DFT results

Re (0001)/TaB (111) (CrB type) interface
functional: r2SCAN+rVV10
reversible work per unit area to separate the interface into two free surfaces: 5.07 J m-2
work of adhesion (lesser of the work of separation and twice the metal surface energy): 5.07 J m-2
equilibrium wetting angle θ_eq: 54 °
interfacial distance: 1.80 Å

Hf (0001)/Ti2N (111) (anti-rutile type) interface
functional: r2SCAN+rVV10
reversible work per unit area to separate the interface into two free surfaces: 3.55 J m-2
work of adhesion (lesser of the work of separation and twice the metal surface energy): 3.55 J m-2
equilibrium wetting angle θ_eq: 50 °
interfacial distance: 2.28 Å

PtSeTe/MoSeS heterobilayer
functional: HSE06 with r2SCAN's spin-orbit shift
theoretical band gap E_g of MoSeS: 1.938 eV
theoretical band gap E_g of PtSeTe: 1.131 eV

F-43m ZnS(110) on Ibam Ba2ZnBi2(011)
functional: r2SCAN+rVV10 with HSE06 band edges
valence band offset of ZnS with respect to Ba2ZnBi2: -3.17 eV
conduction band offset of ZnS with respect to Ba2ZnBi2: 0.20 eV

Sr0.5Pb0.5Ti0.5Ge0.5O3/K0.5Na0.5TaO3 interface, pseudomorphic on SrTiO3(001)
functional: a dielectric-dependent hybrid + SOC
remark: this method failed a lab check: barrier for electrons
conduction band offset of K0.5Na0.5TaO3 with respect to Sr0.5Pb0.5Ti0.5Ge0.5O3: -0.704 eV

Sr0.5Pb0.5Ti0.75Ge0.25O3/KTaO3 on SrTiO3(001)
functional: a dielectric-dependent hybrid + SOC
remark: this method failed a lab check: barrier for electrons
conduction band offset of KTaO3 with respect to Sr0.5Pb0.5Ti0.75Ge0.25O3: -0.076 eV

crystalline HfV in contact with a-ZrO2, with 4.5 O/nm² at the interface
functional: r2SCAN with HSE06 band edges
remark: a learned potential made the glass; doubtful
hole injection barrier: 4.28 eV

Fm-3m PaAs(100) on P63/m LaBr3(10-11)
functional: r2SCAN+rVV10 with HSE06 band edges
remark: this method failed a lab check: a barrier's change between two metals on one substrate
electron injection barrier: 0.71 eV
hole injection barrier: 3.69 eV

interfacial Se occupying the P site at the Au(001)/InP(001) contact, 1.43×10¹⁴/cm²
functional: r2SCAN meta-GGA
remark: a lone dopant may differ; an idealized interface; this method failed its lab check on Si and Ge
substitutional impurity energy on the phosphorus site in the bulk region of InP, referenced to the principal interface site: 0.81 eV
E(P site, 6th atomic layer of InP) − E(main interface site): 0.54 eV
energy of the P-site substitutional defect in the fourth atomic layer on the InP side, relative to the primary interface site: 0.32 eV
solute energy relative to the main interface site (substituted for P, second atomic layer on the InP side): 0.00 eV

Nb (110)/NbC (110) (rock salt type) interface
functional: r2SCAN+rVV10
remark: this method failed its lab check
reversible work per unit area to separate the interface into two free surfaces: 4.95 J m-2
work of adhesion (lesser of the work of separation and twice the metal surface energy): 4.95 J m-2
equilibrium wetting angle θ_eq: 5 °

Ca (111)/C (110) (diamond structure) interface
functional: r2SCAN+rVV10
remark: this method failed its lab check
reversible work per unit area to separate the interface into two free surfaces: 3.21 J m-2
work of adhesion (lesser of the work of separation and twice the metal surface energy): 1.12 J m-2
equilibrium wetting angle θ_eq: 0 °

tetragonal SrMoO4 (001)/scheelite-type CaZnF4 (001) interface
functional: r2SCAN+rVV10 with HSE06 band edges
valence band offset of SrMoO4 with respect to CaZnF4: 1.74 eV
conduction band offset of SrMoO4 with respect to CaZnF4: -0.90 eV

monoclinic Ta2O5 (100) on top of cubic BAs (110)
functional: r2SCAN+rVV10
work per unit area to separate the interface into two free surfaces: 1.29 J m-2
smallest cross-interface atomic separation: 1.47 Å
interface dipole potential step ΔV: -0.48 eV

hexagonal NbN (10-10) on top of TaN (10-10) [P-6m2]
functional: r2SCAN+rVV10
smallest cross-interface atomic separation: 2.22 Å

In0.125Al0.5625Ga0.3125Sb/GaSb interface, pseudomorphic on GaSb(001)
functional: HSE06 + SOC
conduction band offset of GaSb with respect to In0.125Al0.5625Ga0.3125Sb: -0.409 eV
valence band offset of In0.125Al0.5625Ga0.3125Sb with respect to GaSb: -0.197 eV
theoretical band gap E_g of In0.125Al0.5625Ga0.3125Sb: 1.195 eV
theoretical band gap E_g of GaSb: 0.589 eV

Fm-3m NiO(100) on Fdd2 Sr3As4(110)
functional: r2SCAN+rVV10
work per unit area to separate the interface into two free surfaces: 0.86 J m-2
smallest cross-interface atomic separation: 2.50 Å
interface dipole potential step ΔV: 0.35 eV

TiGe2 in contact with BP (001)
functional: r2SCAN with HSE06 band edges
remark: this method failed a lab check: a barrier's change between two contacts on one III–V crystal; this method failed a lab check: a barrier's change between two nitrides or other such compounds on Si or Ge
electron injection barrier: 1.00 eV
hole injection barrier: 0.95 eV

PdSn on 3C-SiC(110)
functional: r2SCAN meta-GGA
interfacial energy: 2.28 J m-2

orthorhombic LaScO3 (001) on top of face-centered cubic Au (110)
functional: r2SCAN+rVV10
remark: this method missed its lab check
bulk static dielectric constant of the film material along the film normal: 29.9
high-frequency relative permittivity ε_∞ of the film's bulk crystal along the interface normal: 4.74

Mo0.75W0.25S2/SiH heterobilayer
functional: r2SCAN+rVV10
binding energy per unit area: 9.94 meV Å⁻²
interlayer distance: 2.678 Å
potential step due to the interface dipole: 0.033 eV

tetragonal CdSnAs2 (101)/cubic GaN (110) interface
functional: r2SCAN+rVV10 with HSE06 band edges
valence band offset of CdSnAs2 with respect to GaN: 1.39 eV
conduction band offset of CdSnAs2 with respect to GaN: -1.42 eV

Hf (0001)/BN (110) (zinc blende structure) interface
functional: r2SCAN+rVV10
interfacial distance: 1.86 Å

Ag (111)/GeO2 (110) (rutile structure) interface
functional: r2SCAN+rVV10
remark: this method failed a lab check: a work of adhesion's change between two substrates
reversible work per unit area to separate the interface into two free surfaces: 1.03 J m-2
work of adhesion (lesser of the work of separation and twice the metal surface energy): 1.03 J m-2
equilibrium wetting angle θ_eq: 99 °

cubic GaAs (110)/cubic Si (110) interface, coincidence cell 3
functional: HSE06 hybrid DFT
remark: this method missed its lab check
valence band offset of GaAs with respect to Si: 0.01 eV
conduction band offset of GaAs with respect to Si: 0.22 eV
measured: the interface of Si with GaAs: valence band offset 0.05 eV (in size, (110) face, amorphous Si on GaAs(110), photoemission), conduction band offset 0.19 eV (in size, (110) face, amorphous Si on GaAs(110), photoemission)